DFT results

With r²SCAN, we obtain for Sr2MgIr2 in C2/c a strontium 4d density of states at the Fermi energy per eV per strontium atom of 0.31 and an iridium 5d density of states at the Fermi energy per eV per iridium atom of 0.72. Calculations on LaTiTe3 in C2/m with r²SCAN+rVV10 yield a mean atoms-in-molecules (AIM) basin volume for La of 22.6 Å³, a mean atoms-in-molecules (AIM) basin volume for Ti of 12.0 Å³ and a mean atoms-in-molecules (AIM) basin volume for Te of 38.4 Å³. With r²SCAN, we obtain for Ni2CuB2 in P4/mbm a magnitude of the Cu quadrupole coupling constant of 4.68 MHz, a highest nuclear quadrupole resonance frequency of copper of 2.34 MHz, an electric field gradient Vzz at B of -0.34 ×10²¹ V/m², an EFG asymmetry parameter η at the B site of 0.83, a magnitude of the B quadrupole coupling constant of 0.331 MHz and a highest nuclear quadrupole resonance frequency of boron of 0.184 MHz. With r²SCAN+rVV10, we obtain for C9H15BN8 in P-1 a closest C–H contact distance of 1.08 angstrom, a closest H–B contact distance of 1.21 angstrom and a closest C–N contact distance of 1.32 angstrom. Calculations on RbTlAgBr6 in C2 with r²SCAN+rVV10 shifted to the HSE06 gap yield an index of refraction at 37° to the a-axis for a wavelength of 589 nm of 1.92, a n (E ∥ b, λ = 589 nm) of 2.74 and a n at 589 nm along the indicatrix axis 44° from the crystallographic c axis of 2.95. With r²SCAN+rVV10, we obtain for SrCaAu2Bi2 in P-3m1 an elastic stiffness C11 of 120 GPa, an elastic stiffness C12 of 67.6 GPa, an elastic stiffness C13 of 20.7 GPa, an elastic stiffness C33 of 54.7 GPa, an elastic stiffness C44 of 21.1 GPa and an elastic stiffness C14 of 8.1 GPa. Calculations on Nb3Ru4Zn in I4/mmm with r²SCAN yield a volume-normalised absorption cross-section of a small spherical particle in water over 400–700 nm of 6.9 μm²/μm³ and a volume-normalised absorption cross-section of a small spherical particle in water over 700–1350 nm of 2.8 μm²/μm³. Calculations on Ba3Fe2RhO9 in P-3m1 with r²SCAN+U yield an elastic stiffness C11 of 258 GPa, an elastic stiffness C12 of 94.4 GPa, an elastic stiffness C13 of 73.9 GPa, an elastic stiffness C33 of 263 GPa, an elastic stiffness C44 of 57.4 GPa and an elastic stiffness C14 of 23.8 GPa. With r²SCAN, we obtain for CsKMoO4 in P21/m an electron effective mass for density of states calculations of 3.6 mₑ, a 300 K effective density of conduction-band states NC of 1.7e+20 cm⁻³, a spacing of the two lowest CBs of 0.02 eV, a hole mass of 23 mₑ, a hole DOS effective mass of 20 mₑ and a VB effective density of states at room temperature of 2.2e+21 cm⁻³. With r²SCAN, we obtain for VMnAlC in P-3m1 a mean Bader charge on vanadium atoms of 1.02 e, a mean Bader charge on manganese atoms of 0.53 e, a mean Bader charge on aluminum atoms of 0.00 e and a mean Bader charge on carbon atoms of -1.56 e. With HSE06, we obtain for Fr2GeS3 in C2/m a calculated energy band gap of 3.49 eV. Calculations on MgCo4Ge6 in I-42m with r²SCAN yield an unscreened plasma energy of the conduction electrons of 2.86 eV, a lowest principal unscreened plasma frequency of 1.78 eV, a lowest plasmon frequency of 18.57 eV, a solar absorptance of an opaque sample of 53 %, a daylight transmittance of a 10 nm film of 22 % and a hyperbolic bandwidth of 0.00 eV. Calculations on KYMgCl6 in P-31c with r²SCAN+rVV10 yield a formation energy from the elements of -2.47 eV per atom. With r²SCAN, we obtain for Y3Zn2Al in P-3m1 (remark: metallic, and in good metals electrons carry most of the heat) a ratio of bulk to shear moduli (K/G) of 1.56, a longitudinal acoustic velocity of 4.89 km s⁻¹, a transverse wave speed cT of 2.87 km s⁻¹, a mean sound speed of 3.18 km s⁻¹, a Debye characteristic temperature of 333 K and a κph,min of 0.73 W/(m·K). Calculations on Sc3Mg2Co in Cmmm with r²SCAN yield a 3d-projected electron count per Sc site in the occupied bands of 1.9, a Sc 3d-band center vs. EF (occupied states) of -1.50 eV, a 3d-projected electron count per Co site in the occupied bands of 8.0 and a Co 3d-band center vs. EF (occupied states) of -2.15 eV. With r²SCAN, we obtain for the 193Ir nuclear gamma resonance (NGR) spectrum of Nb3MoIr4 in Pmmm a mean IS (vs. metallic Ir) of 1.07 mm/s. Calculations on Ba4GaO in P21/m with r²SCAN yield a N(EF) of 0.55 per eV per atom. Calculations on Rb5Zr4F21 in P21 with r²SCAN yield an energy above the convex hull of 9 meV/atom, a cohesive energy of 5.28 eV per atom and a mass density of 3.95 g/cm3. With r²SCAN+rVV10, we obtain for C13H10ClNO2 in P-1 an electron effective mass at 19° from the normal to the ab plane of 3.1 mₑ, an electron mass 15° off the a-axis of 6.7 mₑ and an electron effective mass at 12° from the b axis of 17 mₑ. Calculations on Y5PtTe4 in I4/mmm with r²SCAN+rVV10 yield a real part ε1 of the complex permittivity for 633 nm light of 2.5 and an ε″(633 nm) of 4.0. Calculations on NaPuAsO in P4/nmm with r²SCAN yield a saturation magnetization of 0.62 T and a spin polarization at the Fermi level of 74 %. Calculations on TlCdSbCl6 in P312 with r²SCAN+rVV10 yield an electron effective mass for density of states calculations of 2.1 mₑ, a 300 K effective density of conduction-band states NC of 7.9e+19 cm⁻³, a spacing of the two lowest CBs of 0.25 eV, a hole mass of 2.0 mₑ, a hole DOS effective mass of 1.9 mₑ and a VB effective density of states at room temperature of 6.6e+19 cm⁻³. With r²SCAN+rVV10, we obtain for Ba2NiP2 in C2/m an unscreened plasma energy of the conduction electrons of 1.91 eV, a lowest principal unscreened plasma frequency of 0.92 eV, a lowest plasmon frequency of 11.41 eV, a solar absorptance of an opaque sample of 62 %, a daylight transmittance of a 10 nm film of 44 % and a hyperbolic bandwidth of 0.12 eV. Calculations on Co2Pd2Pt in Immm with r²SCAN yield a smallest cobalt–cobalt separation d_min of 2.61 angstrom, a closest Co–Pt contact distance of 2.65 angstrom and a closest Pd–Pt contact distance of 2.66 angstrom.